compound  space group  system  method  remark  result
Ge(100)-(2×1) with 0.5 ML OH and 0.5 ML H (one of each on every dimer, OH all on one side of the row)  -  band of the Hf-N stretch of N bonded to two C and Hf (mixed with the rock of CH3 bonded to N; 2 modes per cell) at the reacting site after the step O-H* + Hf(NMe2)4 → O-Hf(NMe2)3* + HNMe2, lateral cell size 1.3 nm²  rev-vdW-DF2  the product may have lower forms  intensity-weighted mean harmonic frequency 506 cm-1
a-InGaZnO4  -  O atom (bonded to 1 Ga and 2 Zn; 3.23 Å from the defect) at interstitial H (charge -1; as a hydroxyl; nearest metals Zn at 2.3 Å, Ga at 2.3 Å, Ga at 2.5 Å, Ga at 2.6 Å and Zn at 2.9 Å)  LAK on r²SCAN geometries  such values missed their lab check; a learned potential made the glass; it may ionize in a larger cell; metals trap two of the electrons, and in HSE06 such forms are almost never as stable as charge +1  ¹⁷O quadrupole coupling C_Q (eQV_zz/h) 4.01 MHz
AlMe2Cl adsorbed on α-cristobalite SiO2(101) with 2.4 OSiMe3 and 2.4 OH per nm²  -  molecular adsorption, coverage 0.61 nm⁻²  HSE06-D3//r²SCAN+rVV10  not checked against measurements; distant slab atoms move, so it may depend on the cell's size; one of several forms of this termination; counts from the monomer, though the vapour can be largely dimers  adsorption energy (negative if bound) -1.22 eV
pristine Ru(0001)  -  reaction Ru(dmpd)2 → C14H21Ru* + H* (by C-H scission; Ru(dmpd)2 = bis(2,4-dimethylpentadienyl)ruthenium) at a full inhibitor layer of acetic acid (bound by AcOH → C2H3O2* + ½ H2; 7.6 per nm²), in-plane cell area 1.57 nm², pressure of the gas 10 Pa  transition-state theory on optB88-vdW//r²SCAN+rVV10  not checked against measurements; from a constrained structure, not a true saddle; the inhibitors move aside, over an unknown barrier; with estimated vibrations  Arrhenius activation energy of the surface reaction starting from the adsorbed state at 250 °C 4.36 eV; log10 of the forward rate constant from the adsorbed state (s⁻¹) at 250 °C -29.7; log10 of the reactive uptake coefficient at 250 °C -43.3
gas-phase reaction AlHMe2 + H2O → AlHMe(OH) + CH4  -  -  CCSD(T)//PBE0-D3(BJ)  not checked against measurements  ΔrH(298 K) -146.7 kJ mol⁻¹
product complex of the gas-phase ligand exchange Al(CH3CH(CH3)O)(CH3)2 + AlH3 → AlH(CH3CH(CH3)O)(CH3) + AlH2(CH3)  -  spin singlet  ωB97X-D3(BJ)  -  Al–C separation for the bond created by the reaction 1.95 Å; MBO(Al–C) for the bond formed during the reaction 1.11
hydrogenated amorphous silicon nitride (SiN:H) with 20% H (modelled as Si44N62H26)  -  reaction Si-H + H2 → Si-H + H2 of one molecule with one Si-H bond, at one 1.47 Å bond picked for a low product, with the attacked Si bonded to 1 H and 3 N, and the leaving H to 1 Si, in the product  r²SCAN+rVV10  the glass is a bond-switching model  Bader charge on Si at the site of attack 2.96 e; Bader charge of the molecule's attacking hydrogen -0.66 e
isolated neutral Sr–Sn atom pair  -  lowest electronic state found, head-on collision, vs. center-of-mass energy  scalar-relativistic ωB97M-V  not checked against measurements  distance of closest approach at 1 eV 2.436 Å; distance of closest approach at 3 eV 2.210 Å; distance of closest approach at 10 eV 1.856 Å; distance of closest approach at 30 eV 1.546 Å; distance of closest approach at 100 eV 1.216 Å; distance of closest approach at 300 eV 0.941 Å
gas-phase electron-impact dissociative ionization e + C2H5Br → CH3CHBr⁺ + H + 2e  -  parent molecule: bromoethane  PBE0-D3(BJ)//ωB97X-D3(BJ)  -  0 K thermochemical threshold energy 11.80 eV
elementary step Ru(CH3CH(CH2)CH3)Cl3* → Ru(CH3C(CH2)CH3)Cl3* + H* over RuAl(100) with Al termination  -  -  RPBE//rev-vdW-DF2  this method puts whole depositions too far uphill  reaction energy relative to isolated adsorbed species, without coadsorbate interactions 0.12 eV
the gas-phase silylation GaF3 + Si2H6 → Ga(SiH3)F2 + SiH3F  -  -  PBE0-D3(BJ)//ωB97X-D3(BJ)  not checked against measurements  reaction enthalpy ΔH_r (298 K) -89.8 kJ mol⁻¹
orthorhombic TiAl2  Cmmm  Ti randomly substituted for Al, 6.2 defects per 100 lattice sites, i.e. 9% of the Al sublattice, static lattice, directionally averaged  LDA + Kubo-Greenwood on PBEsol geometries  not checked against measurements; run without spin, though such a defect may be magnetic  ρ_0 133 micro-ohm cm; specific residual resistivity of the defects ρ_0/c 21 μΩ cm per % of sites
gas-phase dissociative ionization e⁻ + GaMe2Cl → GaMe2⁺ + Cl + 2 e⁻  -  -  r²SCAN-D4//ωB97X-D3(BJ)  not checked against measurements  0 K thermochemical threshold energy 10.69 eV
SiI2CH3* → SiICH3* + I* on the Si-terminated TaSi2(10-12) surface  -  -  optB88-vdW//rev-vdW-DF2  not checked against measurements; the surface itself rearranges  reaction energy relative to isolated adsorbed species, without coadsorbate interactions -0.41 eV
MoCl5 adsorbed on a bare Cu2O(111) slab  -  coverage 0.81 per nm², reacted: split into MoOCl3 (with O from the surface, on Cu and O) and 2 × Cl (on Cu), 2 Mo-Cl bonds opened  HSE06-D3//r²SCAN+rVV10  not checked against measurements; the surface is metastable, as it has a lower form; other products may be lower  reactive chemisorption energy, gas-phase reference (negative = exothermic) -5.11 eV
PH3 on 1 ML H-capped Si(110) (one H atop each top Si)  -  molecular adsorption, coverage 0.80 nm⁻²  RPBE-D3//r²SCAN+rVV10  not checked against measurements  adsorption energy (negative if bound) -0.14 eV
adsorbed HN(CH3)2 on Al/Sc-terminated Al3Sc(111)  -  -  r²SCAN+rVV10//rev-vdW-DF2  the same calculation in rev-vdW-DF2 missed its lab check on binding energies  Gibbs adsorption energy within the harmonic approximation at 200 °C and 10 Pa 0.04 eV; Gibbs adsorption energy within the harmonic approximation at 300 °C and 10 Pa 0.29 eV; Gibbs adsorption energy within the harmonic approximation at 400 °C and 10 Pa 0.53 eV
Al2O3 (amorphous)  -  one N2 molecule, at the bottleneck of one simulation cell, centered 1.42 Å from the nearest atom of the unperturbed glass, shortest guest–host contact N···Al 1.99 Å  r²SCAN on r²SCAN+rVV10 geometries  not checked against measurements; a learned potential made the glass; bonds of the glass change; for the intact gas, which may also react with the glass; one of the path's saddles is unconfirmed, so the barrier may be too low; a lower path may be missing  permeation activation energy E_P (maximum along the most favorable pathway through the glass, measured from the free gas) 4.70 eV; migration barrier from the lowest-energy site to the highest saddle point on the most favorable path through the glass 2.95 eV
tetragonal ZrAl3  I4/mmm  V_Al–V_Zr complex, Strukturbericht D0_23  DFT (PBEsol)  the same calculation in r2SCAN missed its lab check on diffusion in compounds; a lower path may exist  basal-plane migration energy 2.13 eV; activation enthalpy of diffusion perpendicular to c, ΔH_f + ΔH_m, at stoichiometry and 300 °C 5.23 eV; migration energy in the basal plane, referenced to the lowest-energy metastable state on the migration path 2.05 eV; migration energy along the c axis 2.78 eV; activation enthalpy for diffusion parallel to c, ΔH_f + ΔH_m, at stoichiometry and 300 °C 5.88 eV; migration barrier along the c axis relative to the lowest metastable state on the path 2.53 eV
hydroxylated monoclinic HfO2(-111) with 2.3 terminal and 2.3 bridging OH/nm²  -  reaction O-H* + Hf(MeCp)2Me(OMe) → O-Hf(MeCp)2(OMe)* + CH4 (first ligand exchange), 1.31 nm² slab cell  r²SCAN+rVV10  other bonds change too  Bader net atomic charge on the reacting O atom, transition state -1.30 e; Bader net atomic charge on the reacting H atom, transition state 0.48 e; Bader net atomic charge on the reacting Hf atom, transition state 2.35 e; Bader net atomic charge on the reacting C atom, transition state -0.43 e
elementary step HCl(ads) + O(ads) → OH(ads) + Cl(ads) on Cu(111)  -  -  RPBE//rev-vdW-DF2  not checked against measurements  reaction energy relative to isolated adsorbed species, without coadsorbate interactions -1.33 eV
clean Ga-adatom GaN(0001)-(2×2) surface  -  reaction H2(g) → H* + H* (dissociative adsorption; H goes to the Ga adatom and H to the Ga rest atom) at an adatom and the nearest rest atom (bare Ga and bare Ga), 1.05 nm² slab cell  r²SCAN+rVV10  -  shorter of the two new H-Ga bond distances in the product 1.55 Å; newly formed H-Ga bond length in the product (longer of two) 1.83 Å
decomposition of surface-bound CH3CH(CH3)NH2 to surface-bound CH3C(CH3)NH2 and hydrogen adatom on Rh(111)  -  -  RPBE//rev-vdW-DF2  -  forward activation barrier from the adsorbed reactant 1.13 eV; E_TS − E(gas-phase reactant) 0.67 eV
the reaction CH3CHCH3* → CH3CHCH2* + H* on Al-terminated γ-TiAl(110)  -  -  r²SCAN+rVV10//rev-vdW-DF2  not checked against measurements; the slab's lower magnetic state isn't used  reaction energy relative to isolated adsorbed species, without coadsorbate interactions -0.02 eV
AlN  -  nitrogen antisite on the aluminum site, charge +1, spin 1/2, about Cs symmetry, nucleus: N with 3 Al at 1.81 to 1.82 Å, 2.53 Å from the atom with the most spin  r²SCAN on HSE06 geometries  in a test radical the isotropic part was over 25% off the all-electron value  ¹⁴N isotropic hyperfine coupling constant 16.0 MHz; ¹⁴N anisotropic hyperfine constant b (A∥ = a + 2b) 5.57 MHz
reaction cyclo[C(CCH)CCHCHCHCH]* → cyclo[C(C)CCHCHCHCH]* + CH* on Mo(110) precovered with 10.7 O per nm²  -  simulation cell of 1.12 nm² in the surface plane  r²SCAN+rVV10//rev-vdW-DF2  the same calculation in rev-vdW-DF2 missed its lab check on clean surfaces' barriers; the layer has a lower arrangement that the search missed; the barrier may be too high, as the path starts above the reactants' lowest state; the layer rearranges into a higher form than its reference, and a lower one may exist  activation barrier for the back reaction starting from separately adsorbed products 1.61 eV; difference in gas-referenced transition-state energy between the covered and clean surfaces (covered − clean) 2.30 eV
a-In-Ga-O (cation ratio In:Ga = 1:2)  -  Ga atom (bonded to 4 O; 2.29 Å from the defect) at interstitial H (charge +1; as a hydroxyl; nearest metals Ga at 2.3 Å, In at 2.5 Å, Ga at 2.7 Å, Ga at 2.8 Å and In at 3.1 Å)  r2SCAN meta-GGA  not checked against measurements; a learned potential made the glass; without the cell's charged background, about 0.2 eV higher per unit of positive charge; with the core hole its sign may differ  Ga 1s BE shift (initial state only) vs. mean Ga BE of the defect-free film 0.32 eV; initial-state Ga 1s core-level binding energy shift relative to the same atom in the defect-free structure 0.18 eV
aqueous WO2(OH)-OWO2OH + HF reaction (W–O cleavage, WO3 cluster model)  -  3 additional explicit H₂O, etchant at 1 mol L⁻¹, path starting with binding of the new group at the metal center  ωB97M-V/SMD//B3LYP-D4  this method missed its lab check; the metal has fewer neighbors than in many solids, so may react far more easily than its film; the metal may hold too few waters; ωB97M-V's barriers on metals are below measured ones; forms with a further bridge, which can be much lower, were left out  Gibbs energy of activation at 25 °C taken as the largest increase from the reactants or any preceding minimum 46.6 kJ mol⁻¹; log10 of the reaction rate per bond in 1/s from the Eyring equation at 25 °C with 1 M etchant 4.6
PF3 adsorbed on Si-terminated Mo3Si(110)  -  -  optB88-vdW//rev-vdW-DF2  the same calculation in rev-vdW-DF2 missed its lab check on binding energies  Gibbs adsorption energy within the harmonic approximation at 200 °C and 10 Pa -0.16 eV; Gibbs adsorption energy within the harmonic approximation at 300 °C and 10 Pa 0.09 eV; Gibbs adsorption energy within the harmonic approximation at 400 °C and 10 Pa 0.34 eV
Ni diffusion along the Σ3 (111)[1-10] symmetric tilt grain boundary in bcc W  -  -  RPBE  the same calculation in r2SCAN missed its lab check  migration activation energy E_m of interstitial(cy) Ni parallel to [1-10] 2.40 eV; migration activation energy E_m of interstitial(cy) Ni parallel to [11-2] 2.40 eV
bare C54-TiSi2(001)  -  N atom (in C2H6N; bonded to 2 C, and to Ti of the surface) of reacted Ta(NMe2)5 (split into C8H24N4Ta (on Si and Ti) and C2H6N (on Ti)), coverage 0.64 per nm²  r²SCAN ΔSCF on r²SCAN+rVV10 geometries  not checked against measurements; the thin slab distorts; the surface is metastable, as it has a lower form; other products may be lower  N 1s binding energy plus the adsorbate-free surface's work function, minus the mean 1s binding energy of the inequivalent N atoms bonded to 2 C and Ta in gas-phase Ta(NMe2)5 -1.46 eV; initial-state part of the N 1s shift (relative to N bonded to 2 C and Ta in gaseous Ta(NMe2)5, the mean over its unlike such atoms, after adding the adsorbate-free surface's work function) 0.76 eV; final-state (screening) part of the N 1s shift (relative to N bonded to 2 C and Ta in gaseous Ta(NMe2)5, the mean over its unlike such atoms, after adding the adsorbate-free surface's work function) -2.22 eV
cubic Al  Fm-3m  substitutional Ag on the Al site at the 1/2⟨110⟩ edge dislocation, Burgers vector b = 1/2⟨110⟩, ξ = ⟨112⟩, glide on (111), linear defect density of 1 per 9.8 Å  DFT (PBEsol)  -  distance between Ag and its closest neighboring atom at the core 2.67 Å; Löwdin charge on Ag at the dislocation core 0.83 e; distance from the dislocation core center to the most stable site 4.7 Å; excess Voronoi volume of the lowest-energy site, evaluated in the undecorated dislocation core -1.9 %